When the reaction W(CO)₃⁺(g) → W(CO)₂(g) + CO⁺(g) is calculated with ωB97M-V//ωB97X-D3(BJ) (remark: not checked against measurements), the dissociation energy D_0 is 9.05 eV.
We ran r²SCAN on a periodically ordered alloy containing 1 Al_Ga per 2 Ga lattice sites in GaN [P6₃mc, no. 186] (wurtzite structure, neutral GaAlN2 cell of symmetry P3m1, Al fills whole (0001) planes, in shear on (10-10) along [-12-10], other stresses relaxed) and found that its separation of the aluminum–nitrogen neighbours most extended by the load when sheared to 0% strain is 1.904 Å, its separation of the aluminum–nitrogen neighbours most extended by the load when sheared to 1.4% strain is 1.907 Å, its separation of the aluminum–nitrogen neighbours most extended by the load when sheared to 3.5% strain is 1.912 Å, its separation of the aluminum–nitrogen neighbours most extended by the load when sheared to 7% strain is 1.921 Å, its separation of the aluminum–nitrogen neighbours most extended by the load when sheared to 10.5% strain is 1.929 Å and its separation of the aluminum–nitrogen neighbours most extended by the load when sheared to 14% strain is 1.938 Å.
When an adlayer of SiF on Si-terminated NbSi2(10-12) (1.53 nm² cell) is calculated with RPBE//rev-vdW-DF2 (remark: not checked against measurements; the surface itself rearranges; at best metastable in rev-vdW-DF2), the ΔE_f per adsorbate at θ = 11.7 nm⁻² (ref. HF(g), SiH₄(g), H₂(g)) is -0.76 eV and the ΔE_f per adsorbate at θ = 13.0 nm⁻² (ref. HF(g), SiH₄(g), H₂(g)) is -0.64 eV.
We ran ωB97M-V/SMD//B3LYP-D4 with 12 explicit outer waters plus a DLPNO-CCSD(T) correction found without them on the reaction [Zn(H₂O)₆]²⁺ + C₂H₂N₃⁻ ⇌ [Zn(C₂H₂N₃)(H₂O)₅]⁺ + H₂O in aqueous solution (ligand, in any protonation state: 1,2,3-triazole) (remark: the same calculation in ωB97M-V/SMD missed its lab check; the method's mean absolute error on like measurements is 2.3 log units) and found that its log K for binding at 25 °C is 4.7.
When the reaction ScBr₂(NH₂)⁺(g) → ScBr₂(g) + NH₂⁺(g) is calculated with ωB97M-V//ωB97X-D3(BJ) (remark: not checked against measurements; unsure, as CCSD(T) disagrees), the dissociation energy D_0 is 5.94 eV.
We ran r2SCAN + a Boltzmann size-effect model on SnAuCu [I4/mmm, no. 139] (averaged over orientations, single crystal with fully diffuse surfaces) (remark: not checked against measurements; its bulk resistivity comes from a calculation that missed its lab check) and found that its ρ_film (5 nm, 295 K) is 22.6 μΩ-cm, its ρ_film (10 nm, 295 K) is 17.1 μΩ-cm, its ρ_film (20 nm, 295 K) is 14.1 μΩ-cm and its ρ_film (50 nm, 295 K) is 12.4 μΩ-cm.
We ran LAK on r2SCAN geometries on R3m InGaZnO₄ with Sb substituted for 6.25% of the Zn atoms (7.7×10²⁰ cm⁻³) (crystal with Ga and Zn in separate layers, periodic array of neutral dopants, at the undoped r2SCAN lattice, site symmetry m, no spin-orbit coupling) (remark: not checked against measurements) and found that its electron–dopant scattering potential (rms matrix element × cell volume) for states 0.60 Å⁻¹ apart and 1.09 eV from the band edge is 160 eV Å³.
We ran r2SCAN+rVV10 on the reaction SiH2(g) → SiH2* (addition to dangling bonds; the Si atom bridges the two sites) at two neighbouring atoms of a step's edge (bare C and bare C) on 4H-SiC(0001) with bilayer-height steps and H termination away from the reaction site (2.62 nm² cell) (remark: this method missed its lab check on barriers; a lower path may exist; a spin crossing wasn't calculated) and found that its surface reaction barrier from the adsorbed reactant, E_act is 0.06 eV and its reverse activation energy is 0.44 eV.
When the reaction Si-O + H2O → Si-OH + H-O of one molecule with one Si-O bond in a-CaMgSi₂O₆ (at one 1.68 Å bond picked as typical, with the attacked Si bonded to 4 O, and the leaving O to 2 Si and 1 Ca at angles of 89° and 124° to the bond) is calculated with rev-vdW-DF2 on r2SCAN+rVV10 geometries (remark: barely checked against measurements; a learned potential made the glass; other bonds change too; probably about 0.2 eV too low, to judge by coupled cluster on molecules; the search is unsure in glasses with a metal; includes the molecule's move from another atom, where it may react more easily), the transition-state energy above the molecule's lowest state beside the bond is 0.75 eV.
We ran DD-RSH-CAM on Crᵢ in cubic BAs and found that its nearest-neighbour Cr–B distance, charge state +1 is 2.16 Å and its nearest-neighbour Cr–B distance, charge state 0 is 2.12 Å.
When atomic P adsorbed on Si-terminated Mo3Si(110) is calculated with rev-vdW-DF2 (remark: this method missed its lab check), the E_form using PH₃ gas and H₂ gas as references is -1.32 eV.
When the copper adatom on the aluminum-terminated (110) face of CuAl in the C2/m structure (ideal cut, lowest-energy termination, cell with β = 125°) is calculated with r2SCAN + transition-state theory with r2SCAN vibrations (remark: this method missed its lab check on pure metals' adatoms; its lowest form is Cu on Al's site plus Al adatom; a lower path may exist; this ideal face wouldn't be stable in equilibrium), the lg D_defect (D in cm²/s, 300 °C, ⊥ [11̄0]) is -9.0, the log10 of the surface-layer thickness–diffusivity product for mass transport (δD, cm^3 s^-1), 100 °C, across [11̄0], at exact stoichiometry is -23.8, the log10 of the surface-layer thickness–diffusivity product for mass transport (δD, cm^3 s^-1), 300 °C, across [11̄0], at exact stoichiometry is -19.1 and the log10 of the surface-layer thickness–diffusivity product for mass transport (δD, cm^3 s^-1), 400 °C, across [11̄0], at exact stoichiometry is -17.8.